Calculated properties

1. amorphous InGaZnO4 (cooled at 3 K/ps), Zn atom (neighbours O at 1.91, 1.94, 1.95 and 2.12 Å; H at 1.82 Å; nearest metal In at 3.22 Å; 1.82 Å from the defect) at interstitial H (charge 0; as H on metal; nearest metals Zn at 1.8 Å, Ga at 2.7 Å, Zn at 2.8 Å, Ga at 3.1 Å and Ga at 3.2 Å): r2SCAN (remark: a learned potential made the glass; this form is never the stable one in HSE06) atomic s spin population ρs in the PAW sphere -0.013 electrons, p-orbital spin population in the atom's PAW sphere 0.008 electrons, spin-up minus spin-down d occupation in the atom's PAW sphere 0.072 electrons
2. monoclinic HfO2 [P21/c], N on O's site, on the O site with 3 Hf neighbours at a mean 2.08 Å, net spin 1 μB at charge +6 and 0 μB at charge +5, in a metastable form at charge +5: DD-r²SCAN (remark: it has rearranged away from the named sites; an unsure charge correction; such values missed their lab check) lattice relaxation energy in charge state +6, starting from the relaxed structure of charge state +5 1.71 eV, Huang-Rhys parameter for charge state +6, from the relaxed geometry of charge state +5 53, energy of the effective phonon mode at charge +6, 1D configuration coordinate for the +6/+5 transition 29 meV, lattice relaxation energy in charge state +5, starting from the relaxed structure of charge state +6 1.97 eV, Huang-Rhys parameter for charge state +5, from the relaxed geometry of charge state +6 51, energy of the effective phonon mode at charge +5, 1D configuration coordinate for the +6/+5 transition 36 meV